Calculated properties

Zn<sub>3</sub>PBrI<sub>2</sub> [Pm] by LDA -> hole mass (harmonic mean over directions) 0.446 m_e
AuVO<sub>3</sub> [Cm] by PBEsol (remark: doubtful) -> hole mass (harmonic mean over directions) 1.065 m_e
Cs<sub>2</sub>InGaSe<sub>4</sub> [C2] by SCAN+rVV10 -> hole mass (harmonic mean over directions) 1.195 m_e
CdLaLuSiO6 [R3] by r2SCAN -> hole mass (harmonic mean over directions) 2.363 m_e
AgAlO2 [P63/mmc] by LDA (remark: doubtful) -> hole mass (harmonic mean over directions) 2.464 m_e
HfZr2S6 [C2/m] by PBEsol -> hole mass (harmonic mean over directions) 0.548 m_e, shear modulus (Hill average) 32.29 GPa, Young's modulus (Hill average) 79.45 GPa, highest zone-centre vibration of the computed cell 400.6 cm⁻¹, energy of mixing from ZrS2 and HfS2 in the C2/m structure -0.352 meV/atom, Poisson's ratio (Hill average) 0.230
Rb<sub>2</sub>SrCd<sub>2</sub>S<sub>4</sub> [C2/m] by r²SCAN+D3(BJ) (remark: doubtful) -> hole mass (harmonic mean over directions) 1.116 m_e
SrCaCdAsP [Cmc21] by HISS+SOC -> hole mass (harmonic mean over directions) 0.273 m_e
Li<sub>2</sub>Pd<sub>3</sub>O<sub>4</sub> [Immm] by r²SCAN+rVV10 -> hole mass (harmonic mean over directions) 0.640 m_e
LaFClI [R3m] by PBEsol (remark: doubtful) -> hole mass (harmonic mean over directions) 0.849 m_e
Ca<sub>2</sub>PdH<sub>4</sub> [I4/mmm] by PBEsol -> hole mass (harmonic mean over directions) 0.886 m_e, shear modulus (Hill average) 32.21 GPa, Young's modulus (Hill average) 80.18 GPa, elastic constant C11 105.8 GPa, elastic constant C12 21.02 GPa
ordered SrBr<sub>1.75</sub>Cl<sub>0.25</sub> [Pm] by PBEsol -> hole mass (harmonic mean over directions) 1.311 m_e, shear modulus (Hill average) 9.61 GPa, Young's modulus (Hill average) 24.78 GPa, highest zone-centre vibration of the computed cell 178.4 cm⁻¹, energy of mixing from SrBr2 and SrCl2 in the Pnma structure 2.496 meV/atom, Poisson's ratio (Hill average) 0.289
ScGe<sub>2</sub>SbSe<sub>2</sub>S<sub>3</sub> [Cm] by PBEsol -> hole mass (harmonic mean over directions) 0.174 m_e, highest zone-centre vibration of the computed cell 282.1 cm⁻¹
BeHg<sub>2</sub>Zn<sub>2</sub>Te<sub>5</sub> [R3m] by MGGAC -> hole mass (harmonic mean over directions) 0.299 m_e
Hg2SiSe3S [P1] by LMBJ (remark: doubtful) -> hole mass (harmonic mean over directions) 0.686 m_e
Mg<sub>2</sub>CdZnTeSe<sub>3</sub> [Pmm2] by PBEsol+U (remark: doubtful) -> hole mass (harmonic mean over directions) 0.339 m_e
ordered Sn<sub>1.5</sub>Si<sub>1.5</sub>N<sub>4</sub> [R-3m] by r²SCAN+rVV10 -> hole mass (harmonic mean over directions) 1.076 m_e
ordered SnS₀.₂₅Se₀.₂₅Te₀.₅ [Pm] by r²SCAN+rVV10 -> hole mass (harmonic mean over directions) 0.314 m_e
ordered In₀.₂₅Ga₀.₂₅Al₀.₅As₀.₂₅P₀.₂₅Sb₀.₅ [P1] by PBEsol (remark: doubtful: the gap is so narrow that the bands may be inverted) -> hole mass (harmonic mean over directions) 0.127 m_e
Ga<sub>2</sub>SeTe<sub>2</sub> [Imm2] by LAK (remark: doubtful) -> hole mass (harmonic mean over directions) 0.438 m_e
BaBi<sub>2</sub>S<sub>6</sub> [P-31m] by r²SCAN+D3(BJ) -> hole mass (harmonic mean over directions) 1.837 m_e
Li2Mg2AsP [P-4m2], 1 + 1 superlattice by r2SCAN -> hole mass (harmonic mean over directions) 0.373 m_e
Sn<sub>4</sub>S<sub>2</sub>TeSe [Pm] by SCAN -> hole mass (harmonic mean over directions) 0.320 m_e
Tl<sub>2</sub>CdGeS<sub>4</sub> [I-42m] by LDA -> hole mass (harmonic mean over directions) 0.559 m_e, shear modulus (Hill average) 13.67 GPa, Young's modulus (Hill average) 36.75 GPa, elastic constant C11 59.81 GPa, elastic constant C12 23.80 GPa
MgWO<sub>4</sub> (magnesium tungstate) [C2/c] by r2SCAN (remark: doubtful) -> hole mass (harmonic mean over directions) 1.519 m_e
CaCdSn3O8 [Cm] by MGGAC (remark: doubtful) -> hole mass (harmonic mean over directions) 3.946 m_e
HfSn<sub>3</sub>S<sub>5</sub>Se<sub>3</sub> [R3m] by TASK -> hole mass (harmonic mean over directions) 0.624 m_e
CsRbCdSnCl<sub>6</sub> [R3] by r2SCAN -> hole mass (harmonic mean over directions) 0.685 m_e
Sn<sub>3</sub>PtS<sub>4</sub>Se<sub>2</sub>Te<sub>2</sub> [P1] by rVV10 -> hole mass (harmonic mean over directions) 0.235 m_e, shear modulus (Hill average) 18.18 GPa, Young's modulus (Hill average) 46.84 GPa, highest zone-centre vibration of the computed cell 270.8 cm⁻¹, energy of mixing from Pt2S2SeTe and Sn2S2SeTe in the Cm structure -35.17 meV/atom, Poisson's ratio (Hill average) 0.288
BaRaSe<sub>2</sub> [Pmmm], 3/3 SL by r2SCAN -> hole mass (harmonic mean over directions) 0.531 m_e
CaC2N2SeS [P-1] by optB88-vdW -> hole mass (harmonic mean over directions) 3.401 m_e
CsNaHgTe<sub>2</sub> [I-4m2] by r2SCAN -> hole mass (harmonic mean over directions) 0.297 m_e